Simulation summary

| Crystal | Space group | Functional | Lowest optical-branch frequency at the BZ center (negative for an imaginary mode) [cm-1] |
|---|---|---|---|
| tetragonal CuRhPt2Al4 | P4mm, no. 99 | GGA-PBEsol | 65.68 |